| crystal | space group | system | method | remark | result | expt. |
|---|---|---|---|---|---|---|
| AgCuHgGeTe4 | I-4 | - | PET-OMAD-S (machine-learned potential) | - | energy of formation -0.06 eV/atom | - |
| C12O12Ru4S4 | I-43m | under 4.5 GPa pressure | optB88-vdW | doubtful | hole mass (harmonic mean over directions) 3.822 m_e | - |
| Sr3Al2Ge2 | Immm | ε_biax = -2.25% in the (100) plane | r2SCAN meta-GGA | - | density of states within about 0.2 eV of the Fermi level 0.270 states/eV per atom; energy relative to the unstrained cell 9.988 meV/atom; mean in-plane stress, positive in tension -2.485 GPa | - |
| Sr2N | R-3m | - | rev-vdW-DF2 | - | energy of formation -0.69 eV/atom | - |
| MgSiO3 | P2_1/c | ε_biax = +3% in the (100) plane | GGA-PBEsol | - | calculated band gap 4.60 eV | unstrained MgSiO3 (enstatite, Pbca): band gap = 8.8 eV (300 K, normal-incidence specular reflectance) |
| VSiO2 | R-3m | - | mBEEF | doubtful: it includes the strain energy of another functional's geometry | energy of formation -1.76 eV/atom | - |
| NbSe2Cl2 | - | sheet, +1% uniaxial strain in its plane, at right angles to a shortest lattice vector | HSE06 hybrid DFT | - | calculated band gap 2.13 eV | - |
| ScOs2 | Fd-3m | - | r2SCAN meta-GGA | - | volume 16.6 Å³/atom | - |
| Ti3VFe4 | P4/mmm | - | r2SCAN meta-GGA | - | density of states within about 0.2 eV of the Fermi level 0.786 states/eV per atom | - |
| Mn4FeAl5 | P4/mmm | - | r2SCAN meta-GGA | doubtful: it relaxed to a cell whose proportions differ from the given one's by over 8% | volume 13.2 Å³/atom | - |
| Cu2TiS3 | Cc | constrained to the Cu2SnS3 lattice | GGA-PBEsol | - | mean distance to the nearest neighbour 2.306 Å; mean distance from the Ti site to its 4 nearest neighbours 2.328 Å | - |
| Hf4TiS5Se5 | P3m1 | - | SevenNet-0+D3(BJ) (machine-learned potential) | - | volume 22.0 Å³/atom | - |
| C5H8Cl8V2O5 | P2_1/c | - | PET-OMat-S+D3(BJ) (machine-learned potential) | - | lowest optical phonon at the zone centre (negative if imaginary) 31.11 cm⁻¹ | - |
| Mg2FeO4 | Cmmm | spin-parallel state | HSEsol | - | largest spin moment on one atom 2.045 μB | - |
| MgCd3Se4 | R3m | - | r2SCAN meta-GGA | - | calculated smallest direct gap 1.368 eV | - |
| TaCo2In | P4/mmm | - | r2SCAN meta-GGA | - | net moment 0.53 μB/atom | - |